Calculations on Ru$_{3}$Sn$_{2}$S$_{2}$ [R$\bar{3}$m] with r²SCAN yield a g(E$_{F}$) of 0.37 per eV per atom.
Calculations on AlSiO$_{3}$(OH) phase Egg with HSE yield a computed smallest direct gap of 8.02 eV and a computed band gap including spin-orbit coupling of 8.02 eV.
Calculations on Hf5NbC5 [C2/m] with r²SCAN yield an occupation n_5d per Hf atom of 2.8, an occupation n_4d per Nb atom of 3.8, an occupation n_2p per C atom of 3.3 and an E$_{F}$-referenced center of mass of the occupied C 2p partial DOS of -3.59 eV.
Calculations on Pd$_{12}$Au$_{3}$Zn [P4/mmm] with r²SCAN yield a magnetization of 0.056 T and a spin polarization of the density of states at the Fermi level of -16 %.
With r2SCAN+rVV10, we obtain for LaY$_{2}$AcSe$_{4}$ [P2/m] a reflectivity at 450 nm of 12 %, a reflectivity at 550 nm of 47 %, a reflectivity at 633 nm of 63 % and a reflectivity at 650 nm of 66 %.
Calculations on Li$_{3}$Sc$_{3}$ZrSe$_{8}$ [R$\bar{3}$m] with r²SCAN yield an energy separation between the two highest valence bands of 0.00 eV.
With r²SCAN, we obtain for MnRh$_{2}$Zn [P4/mmm] a nearest-neighbour bond length d(Mn–Rh) of 2.60 Å and a nearest-neighbour bond length d(Rh–Zn) of 2.60 Å.
Calculations on Cs$_{4}$CuP$_{2}$Cl$_{12}$ [C2/m] with r2SCAN+rVV10 yield a DOS effective mass m$_{d}$* of the conduction band of 4.6 m0, an effective DOS N$_{c}$ (T = 300 K) of 2.5e+20 cm⁻³, an energy separation to the next conduction band of the same spin of 1.70 eV, a m$_{h}$* of 3.4 m0, a DOS effective mass m*$_{DOS}$ (holes) of 4.7 m0 and an effective density of states in the valence band at 300 K of 2.6e+20 cm⁻³.
Calculations on K2Ba2USe6 [No. 12] with r2SCAN+rVV10 yield an occupation n_3p per K atom of 6.0, a DOS-weighted average of E − E$_{VBM}$ over occupied K 3p states of -13.26 eV, an occupation n_5p per Ba atom of 6.0, a DOS-weighted average of E − E$_{VBM}$ over occupied Ba 5p states of -12.21 eV, an occupation n_6d per U atom of 2.9 and an occupation n_5f per U atom of 2.8.
With r²SCAN, we obtain for B2 VRu a net magnetic moment μ of 0.40 Bohr magnetons per atom.
Calculations on YAgBi$_{2}$S$_{5}$ [Cmc2$_{1}$] with r2SCAN + SOC yield a spin-orbit-induced spin splitting in the valence band of 0.00 meV, an energy separation of the spin-split conduction bands of 8 meV and a k-linear conduction-band spin-splitting coefficient of 0.26 eV Å.
With r²SCAN, we obtain for SrRh$_{2}$Zn$_{2}$B [P4/mmm] an absorption cross section per unit volume of a small sphere in water from 400 to 700 nm of 18 μm²/μm³ and an absorption cross section per unit volume of a small sphere in water from 700 to 1350 nm of 6.5 μm²/μm³.